## Ti2Al3Pt3 [R-3m], 2 + 2 superlattice
GGA-PBEsol results
remark: doubtful: the average over energy may be far from the value at the Fermi level itself, and can even change the other way
DOS within ~0.4 eV of E<sub>F</sub>: 0.627 states/eV per atom

## Sc<sub>4</sub>Co<sub>3</sub>Ga [No. 123]
MACE-MPA-0 (machine-learned potential) results
volume per atom: 16.2 Å³ per atom

## WRu3Al2 [Cmmm]
r²SCAN results
crystallographic density D<sub>x</sub>: 10.78 g/cm^3
mean NN distance: 2.610 Å
unit-cell edge length a: 4.297 Å
unit-cell parameter b: 12.75 Å
c lattice constant: 3.043 Å
W–neighbour distance averaged over the 8 closest atoms: 2.617 Å

## Ca<sub>2</sub>LaGeN [No. 123]
SevenNet-0 (machine-learned potential) results
elastic constant C<sub>44</sub>: 34.42 GPa
Hill-averaged Poisson ratio: 0.249
polycrystalline longitudinal elastic wave velocity v<sub>l</sub>: 4.865 km s⁻¹
transverse sound velocity v<sub>t</sub> of the polycrystalline aggregate: 2.813 km s⁻¹
elastic-constant Debye temperature T<sub>D</sub>: 325.6 K

## nickel monoxide [No. 131]
r²SCAN results
crystallographic density D<sub>x</sub>: 6.428 g/cm^3
mean NN distance: 1.866 Å
unit-cell edge length a: 2.789 Å
c lattice constant: 4.960 Å
Ni–neighbour distance averaged over the 4 closest atoms: 1.866 Å
lab value: NiO (bunsenite, Fm-3m): density = 6.898 g/cm³

## KEuO<sub>2</sub> [No. 166]
MACE-MPA-0 (machine-learned potential) results
formation energy from the elements: -2.39 eV atom⁻¹

## Nb<sub>5</sub>Pd [No. 123]
GGA-PBEsol results
formation energy from the elements: -0.08 eV atom⁻¹

## CsZnAs [No. 194]
GGA-PBEsol results
B<sub>0</sub>: 33 GPa